Calculated properties

TaV5Rh2 intermetallic (No. 115) (-2% biaxial strain parallel to (001)) was studied in r2SCAN, where its out-of-plane strain ε⊥ for the (001) orientation equals 1.272 %. AgCoI4 (silver cobalt iodide) (No. 5) was studied in SOGGA11 (remark: doubtful: it includes the strain energy of another functional's geometry), where its E_f equals 0.17 eV per atom. Li2ZnGeSe4 (No. 31) was studied in r2SCAN, where its hole effective mass mh* harmonically averaged over directions equals 0.632 m₀. Within LDA, SrMnAl6 intermetallic (No. 123) is found to have an electronic density of states near the Fermi level (within about 0.2 eV) of 0.577 states/eV per atom, a spin polarisation in the vicinity of the Fermi level of -34.21 %, a maximum spin magnetic moment on a single atom of 2.113 μB, a MCA energy (positive for easy-axis anisotropy) of -0.020 meV/atom, a MAE density (easy axis if positive) of -0.168 MJ/m³ and an orbital magnetic moment μL of the most magnetic species of 0.041 μB. Within optB88-vdW, Si4CSn2Ge (No. 1) (Cm-ordered, unlike-pair fraction 100%) is found to have an electronic density of states near the Fermi level (within about 0.4 eV) of 0.185 states/eV per atom. Within PBEsol+D3(BJ), Cs2NaLi2Br5 (P1) (-3% uniaxial strain along [100]) is found to have a theoretical E_gap of 4.20 eV. Within rev-vdW-DF2, Al2Se3S2 (No. 8) is found to have a hole effective mass mh* harmonically averaged over directions of 0.399 m₀. Within PBEsol, SrLaAgSe3 (strontium lanthanum silver selenide) (No. 12) is found to have an E_f of -1.52 eV per atom. Within r2SCAN, In4N2AsSb (No. 115) is found to have an E_f of 0.06 eV per atom. stibnite antimony trisulfide (No. 62) (+0.75% shear, axes [001] and [010]) was studied in rev-vdW-DF2, where its conduction-band effective mass equals 0.44 m₀. Within PBEsol, rubidium ferrate (Rb2FeO4) (No. 63) (spin-restricted) (remark: doubtful) is found to have an E − EFM (reference started ferromagnetic) of 529.6 meV per Fe atom. Within PBEsol, AlSiTaO6 (P42nm) is found to have an E_f of -2.89 eV per atom. Within PET-OMat-S (machine-learned potential), NpB2C (No. 166) is found to have an average volume per atom of 10.9 Å³/atom. Within optB88-vdW, SnZn4Se5 (tin zinc selenide) (No. 119) (remark: doubtful: it includes the strain energy of another functional's geometry) is found to have an E_f of -0.56 eV per atom. Within r2SCAN, Co7Al intermetallic (No. 225) is found to have an a-axis lattice constant of 7.083 Å, a mass density of 8.214 g cm⁻³, an average nearest-neighbor distance of 2.504 Å, a shortest center-to-vertex distance in the Co coordination polyhedron of 2.504 Å and a longest Co–neighbour distance in the first coordination sphere of 2.504 Å. Within PBEsol, Zr3Pd2Ni2P4 (Pm) is found to have an E_f of -1.08 eV per atom. LaCoGe (P4/nmm) was studied in LDA, where its E_f equals -0.66 eV per atom. Sr2Ca4SeTe5 (No. 12) (+2% [010] uniaxial strain, lateral dimensions fixed) was studied in HSE06 (remark: doubtful), where its conduction-band effective mass equals 0.36 m₀. C22H18O2 (P-1) (at 2 GPa) was studied in CHGNet 0.3.0+D3(BJ) (machine-learned potential) (remark: doubtful: it relaxed to a cell whose proportions differ from the given one's by over 8%; without LO-TO splitting), where its highest phonon wavenumber at q = 0 (without LO–TO splitting) equals 3189 cm-1. UBi2O6 (P-3m1) (+3% biaxial strain in the (0001) plane, other dimensions held) was studied in PBEsol, where its hole effective mass mh* harmonically averaged over directions equals 1.940 m₀, its strain energy equals 26.34 meV/atom and its direction-averaged in-plane stress σip (positive for tension) equals 9.543 GPa. Within LDA, BaAg2Ga3 intermetallic (No. 191) is found to have an electronic density of states near the Fermi level (within about 0.2 eV) of 0.348 states/eV per atom. Within r2SCAN+rVV10, GeClBr (No. 12) (at 2 GPa) is found to have a longest Ge–neighbour distance in the first coordination sphere of 3.169 Å and a volume strain εV of -10.06 %. Within r2SCAN, CoNb intermetallic (No. 221) is found to have an electronic density of states near the Fermi level (within about 0.2 eV) of 0.394 states/eV per atom, a Fermi velocity averaged over the Fermi surface of 5.379 10⁵ m/s, a spin polarisation in the vicinity of the Fermi level of 28.69 % and a maximum spin magnetic moment on a single atom of 1.684 μB. Within LDA, Pb3MgS4 (lead magnesium sulfide) (No. 65) is found to have a median energy of optical transitions of 3.134 eV. FePtPdNi intermetallic (No. 25) (-1.2% biaxial strain parallel to (100)) was studied in PBEsol, where its electronic density of states near the Fermi level (within about 0.4 eV) equals 0.940 states/eV per atom, its spin polarisation in the vicinity of the Fermi level equals -56.29 %, its maximum spin magnetic moment on a single atom equals 3.195 μB, its strain energy equals 3.753 meV/atom and its direction-averaged in-plane stress σip (positive for tension) equals -3.613 GPa. Within vdW-DF-cx, Hf2Mn3Ga (R-3m) (remark: doubtful: it includes the strain energy of another functional's geometry) is found to have an E_f of -0.35 eV per atom. Within r2SCAN, FeAg2CuO4 (iron silver copper oxide) (No. 10) is found to have a magnetization M of 0.36 μ_B/atom. Within PBEsol, SrAu2GeO4 (I222) (-2% uniaxial strain along [010]) is found to have an average volume per atom of 15.9 Å³/atom. Within evGW0@r2SCAN, C17H10FN3O2 (No. 2) is found to have a theoretical E_gap of 4.35 eV. Within HSE06+D3, tungsten diselenide (WSe2) (No. 187) (at 8 GPa) is found to have a volume strain εV of -11.54 %. Hf2ZrS5Se (P3m1) was studied in r2SCAN+rVV10, where its average volume per atom equals 22.9 Å³/atom. Within HSE06, MoTa2W5 (Pm) is found to have an average volume per atom of 16.2 Å³/atom.